First-principles data

r²SCAN shifted to the HSE06 gap gives SrBiO₂I [Cmcm] a refractive index at long wavelengths of 2.13, an electronic permittivity of 4.52, a refractive index at 589 nm of 2.20, a birefringence at long wavelengths of 0.099, a birefringence at 589 nm of 0.108 and a Abbe number of 22.

r²SCAN+rVV10 shifted to the HSE06 gap gives C8H8N2O2 [P-1] a refractive index at long wavelengths of 1.85, an electronic permittivity of 3.41, a refractive index at 589 nm of 1.91, a birefringence at long wavelengths of 0.479, a birefringence at 589 nm of 0.552 and a Abbe number of 18.

r²SCAN+rVV10 shifted to the HSE06 gap gives Cd₃GeCl₈ [R3̄m] a refractive index at long wavelengths of 1.94, an electronic permittivity of 3.78, a refractive index at 589 nm of 1.99, a birefringence at long wavelengths of 0.060, a birefringence at 589 nm of 0.065 and a Abbe number of 27.

r²SCAN+rVV10 shifted to the HSE06 gap predicts that CsSrAsSe₄ [P2₁/m] has a refractive index at long wavelengths of 2.26, an electronic permittivity of 5.12, a refractive index at 589 nm of 2.50, a birefringence at long wavelengths of 0.120, a birefringence at 589 nm of 0.367 and an onset of direct absorption at 1 per μm of 2.27 eV.

r²SCAN+rVV10 shifted to the HSE06 gap predicts that KBiIn2Cl6 [R3] has a refractive index at long wavelengths of 1.99, an electronic permittivity of 3.97, a refractive index at 589 nm of 2.07, a birefringence at long wavelengths of 0.013, a birefringence at 589 nm of 0.011 and a Abbe number of 17.

r²SCAN+U shifted to the HSE06 gap gives ZnSc₂VO₆ [P1] a refractive index at long wavelengths of 2.11, an electronic permittivity of 4.45, a refractive index at 589 nm of 2.17, a birefringence at long wavelengths of 0.121, a birefringence at 589 nm of 0.135 and a Abbe number of 21.

r²SCAN shifted to the HSE06 gap gives Li₄MnSi₂S₇ [Cc] a refractive index at long wavelengths of 2.04, an electronic permittivity of 4.16, a refractive index at 589 nm of 2.09, a birefringence at long wavelengths of 0.025, a birefringence at 589 nm of 0.031 and a Abbe number of 26.

r²SCAN shifted to the HSE06 gap gives LiLuPdSi [F4̄3m] a refractive index at long wavelengths of 4.28, an electronic permittivity of 18.3, a refractive index at 589 nm of 4.33, an onset of direct absorption at 1 per μm of 1.20 eV, a theoretical onset above band gap of 0.51 eV and an onset of direct absorption at 10 per μm of 1.22 eV.

r²SCAN shifted to the HSE06 gap predicts that LiAcMn₂H₈ [R3̄] has a refractive index at long wavelengths of 2.49, an electronic permittivity of 6.22, a refractive index at 589 nm of 2.80, a birefringence at long wavelengths of 0.038, a birefringence at 589 nm of 0.006 and an onset of direct absorption at 1 per μm of 2.34 eV.

r²SCAN+U shifted to the HSE06 gap predicts that Sr2InMoO6 [I4/mmm] has a refractive index at long wavelengths of 2.12, an electronic permittivity of 4.50, a refractive index at 589 nm of 2.18, a birefringence at long wavelengths of 0.083, a birefringence at 589 nm of 0.139 and an onset of direct absorption at 1 per μm of 3.32 eV.

r²SCAN shifted to the HSE06 gap+SOC gives K₂Na₃TlBr₆ [C2/m] a refractive index at long wavelengths of 1.78, an electronic permittivity of 3.16, a refractive index at 589 nm of 1.82, a birefringence at long wavelengths of 0.028, a birefringence at 589 nm of 0.033 and a Abbe number of 23.

r²SCAN+rVV10 shifted to the HSE06 gap predicts that C8H4Br2O2 [C2/c] has a refractive index at long wavelengths of 1.81, an electronic permittivity of 3.26, a refractive index at 589 nm of 1.85, a birefringence at long wavelengths of 0.346, a birefringence at 589 nm of 0.382 and a Abbe number of 29.

r²SCAN+rVV10 shifted to the HSE06 gap gives C₂H₂N₁₀Rb₂ [P2₁/c] a refractive index at long wavelengths of 1.71, an electronic permittivity of 2.91, a refractive index at 589 nm of 1.73, a birefringence at long wavelengths of 0.166, a birefringence at 589 nm of 0.177 and a Abbe number of 42.

r²SCAN shifted to the HSE06 gap predicts that Mg₂(O₂)F₅ [Cmmm] has a refractive index at long wavelengths of 1.80, an electronic permittivity of 3.24, a refractive index at 589 nm of 2.13, a birefringence at long wavelengths of 0.587, a birefringence at 589 nm of 1.000 and an onset of direct absorption at 1 per μm of 2.25 eV.

r²SCAN+U shifted to the HSE06 gap gives K₃Ti₈O₁₇ [Cm] a refractive index at long wavelengths of 2.18, an electronic permittivity of 4.77, a refractive index at 589 nm of 1.92, a birefringence at long wavelengths of 0.220, a birefringence at 589 nm of 0.843 and an onset of direct absorption at 1 per μm of 1.53 eV.

r²SCAN shifted to the HSE06 gap predicts that Ra₂H₃Cl [P3̄m1] has a refractive index at long wavelengths of 1.92, an electronic permittivity of 3.68, a refractive index at 589 nm of 1.98, a birefringence at long wavelengths of 0.044, a birefringence at 589 nm of 0.053 and a Abbe number of 21.

r²SCAN+rVV10 shifted to the HSE06 gap gives P2Br4 [P-1] a refractive index at long wavelengths of 2.08, an electronic permittivity of 4.31, a refractive index at 589 nm of 2.16, a birefringence at long wavelengths of 0.338, a birefringence at 589 nm of 0.379 and a Abbe number of 16.

r²SCAN+U shifted to the HSE06 gap gives ZnIn₂VO₆ [P1] a refractive index at long wavelengths of 2.10, an electronic permittivity of 4.42, a refractive index at 589 nm of 2.17, a birefringence at long wavelengths of 0.131, a birefringence at 589 nm of 0.149 and a Abbe number of 19.

r²SCAN shifted to the HSE06 gap gives K2Sm2IrO7 [R-3c] a refractive index at long wavelengths of 2.27, an electronic permittivity of 5.16, a refractive index at 589 nm of 3.03, a birefringence at long wavelengths of 0.093, a birefringence at 589 nm of 0.150 and an onset of direct absorption at 1 per μm of 2.06 eV.

r²SCAN+U+rVV10 shifted to the HSE06 gap gives KCo₂SbCl₈ [R3̄] a refractive index at long wavelengths of 1.93, an electronic permittivity of 3.72, a refractive index at 589 nm of 2.00, a birefringence at long wavelengths of 0.020, a birefringence at 589 nm of 0.024 and a Abbe number of 17.

r²SCAN shifted to the HSE06 gap gives Ag3SbS4 [Pmn21] a refractive index at long wavelengths of 2.69, an electronic permittivity of 7.23, a refractive index at 589 nm of 2.88, a birefringence at long wavelengths of 0.049, a birefringence at 589 nm of 0.128 and an onset of direct absorption at 1 per μm of 1.26 eV.

r²SCAN shifted to the HSE06 gap gives Na₂ZrSe₂S [C2/m] a refractive index at long wavelengths of 2.53, an electronic permittivity of 6.40, a refractive index at 589 nm of 2.86, a birefringence at long wavelengths of 0.191, a birefringence at 589 nm of 0.336 and an onset of direct absorption at 1 per μm of 2.57 eV.

r²SCAN shifted to the HSE06 gap predicts that Na₂PdP₂O₇ [C2/c] has a refractive index at long wavelengths of 1.68, an electronic permittivity of 2.81, a refractive index at 589 nm of 1.70, a birefringence at long wavelengths of 0.050, a birefringence at 589 nm of 0.056 and a Abbe number of 36.

r²SCAN+rVV10 shifted to the HSE06 gap gives CuAlI2Br2 [C2] a refractive index at long wavelengths of 1.96, an electronic permittivity of 3.85, a refractive index at 589 nm of 2.02, a birefringence at long wavelengths of 0.024, a birefringence at 589 nm of 0.029 and a Abbe number of 25.